Simulation summary

| crystal | symmetry | system | method | remark | result |
|---|---|---|---|---|---|
| w-AlN | - | native N interstitial paired with a Sc-for-Al substitution, charge -1, atom: Sc with 5 N at 2.05 to 2.11 Å, part of the defect | PBEsol ΔSCF on r2SCAN geometries | such values missed their lab check, which had only other elements | Sc 2p core-level binding energy shift relative to substitutional Sc on the Al site in charge state 0 -1.24 eV |
| wurtzite GaN | P63mc | O on N's site next to Sc on Ga's site, charge +1, atom: Sc with 3 N at 2.04 to 2.06 Å and 1 O at 2.08 Å, part of the defect | HSE06 ΔSCF on r2SCAN geometries | such values missed their lab check, which had only other elements | Sc 2p core-level binding energy shift relative to substitutional Sc on the Ga site in charge state 0 0.93 eV |
| cubic Sc2O3 | - | O-site vacancy paired with a Zr-for-Sc substitution, charge +1, on the Sc site with 6 O at 2.08 to 2.16 Å, atom: Sc with 5 O at 2.06 to 2.14 Å, 2.1 Å from the defect | HSE06 ΔSCF on r2SCAN geometries | such values missed their lab check, which had only other elements | Sc 2p binding energy shift with respect to the corresponding site in the pristine bulk -0.64 eV; ΔE_B(Sc 2p) relative to the perfect-crystal Sc site average -0.67 eV |